Calculated properties

PBE+D3(BJ) gives PbSiAs2 (space group R3m) (biaxially strained by +1.5% in the (0001) plane) a lattice strain Δd/d0 of the (0001) planes of -0.218 %.